Simulation summary

Formula; Space group; Method; Absorption of a small sphere in water (400 to 700 nm) [μm²/μm³]; Absorption of a small sphere in water (700 to 1350 nm) [μm²/μm³]
Ti3WN4; Pm-3m; r²SCAN; 44; 1.2
PdCu4Ag; Cmmm; r²SCAN; 24; 3.8
Sc6SnSi2Se3; C2/m; r²SCAN; 17; 6.4
Sr2Cu3AlGe4; P-4m2; r²SCAN; 15; 7.8
Sc3Ru3Ga2B; P-62m; r²SCAN; 11; 3.6
MgInSn; I4mm; r²SCAN; 4.5; 1.3
Pd5AgAs2; Immm; r²SCAN; 23; 5.1
LaCu4Ga6; P-6m2; r²SCAN; 11; 3.0
Zr2RuGa8; P4/mmm; r²SCAN; 13; 5.3
Cu3Ag3Zn2; Pm; r²SCAN; 26; 1.3
Y2Ni2Sn; P4/mbm; r²SCAN; 17; 5.3
ScMgAu6; C2/m; r²SCAN; 18; 4.7
LiNi4Al3; P4/mmm; r²SCAN; 23; 6.2
YPdZn; C2/m; r²SCAN; 26; 4.3
Hg2Tl6Te3; P-1; r2SCAN+rVV10; 10; 2.4
TiTaFeRu; F-43m; r²SCAN; 8.9; 4.2